- orthorhombic ScLaSi2 (space group Amm2): DFT-HSE06 (remark: without LO-TO splitting) highest zone-center phonon frequency 356 cm-1
- orthorhombic Hf2MoN (space group Immm): PET-OMat-S (machine-learned potential) lowest optical phonon at the zone centre (negative if imaginary) 113.4 cm⁻¹
- hexagonal SrMgGa4 (space group P6/mmm): DFT-r2SCAN formation energy -0.36 eV/atom
- cubic Ti6PdSn (space group Pm-3): DFT (LDA) density of states within about 0.2 eV of the Fermi level 1.185 states/eV per atom
- tetragonal Na5BrI4 (space group I4/mmm): DFT-PBEsol elastic Debye temperature 168.6 K
- tetragonal LiAgGa2Se4 (space group I-42m): BEEF-vdW (remark: doubtful: the result may have an error that comes from the set-up or the analysis) lowest optical phonon at the zone centre (negative if imaginary) -47.01 cm⁻¹
- 2H-SiC, +3% shear strain between [1-100] and [0001]: B3LYP calculated band gap 3.92 eV; vs experimental value: unstrained SiC (2H, P63mc): band gap = 3.33 eV (indirect)
- Sc2SbSe (space group P4/mmm): DFT-r2SCAN (remark: without LO-TO splitting) highest zone-center phonon frequency 258 cm-1
- Hf3Ge3N8 (space group R-3m), +3% biaxial strain in the (11-20) plane: WC calculated band gap 1.16 eV
- tetragonal Pt2AgGa (space group I4/mmm): DFT-HSE06 calculated band gap 0.00 eV
- monoclinic FeNi2Se4 (space group C2/m): DFT-PBEsol (remark: doubtful: it relaxed to a cell whose proportions differ from the given one's by over 8%) volume 15.6 Å³/atom
- B2AsP (space group P-4m2): PET-OMAD-S (machine-learned potential) shear modulus (Hill average) 119.0 GPa, Young's modulus (Hill average) 280.3 GPa, highest zone-centre vibration of the computed cell 755.0 cm⁻¹, energy of mixing from BP and BAs in the F-43m structure 15.97 meV/atom, Poisson's ratio (Hill average) 0.177, longitudinal speed of sound in a polycrystal 8.485 km/s
- tetragonal TlPd5As (space group P4/mmm): HSEsol (remark: without LO-TO splitting) highest zone-center phonon frequency 243 cm-1
- rhombohedral WAl5 (space group R32), +1.2% uniaxial strain along [1-100]: DFT-r2SCAN lattice constant a 4.934 Å, lattice constant c 13.10 Å, density 5.796 g/cm³, mean distance to the nearest neighbour 2.711 Å, shortest distance from W to its first shell of neighbours 2.713 Å, longest distance from W to its first shell of neighbours 2.861 Å; vs experimental value: unstrained WAl5 (δ, hexagonal, P63): density = 5.71 g/cm³ (X-ray)
- cubic TiTaNbAl (space group F-43m): DFT-PBEsol bulk modulus 162 GPa
- hexagonal MnMoN2 (space group P6_3/mmc): DFT-PBEsol (remark: not the ground state) volume 9.1 Å³/atom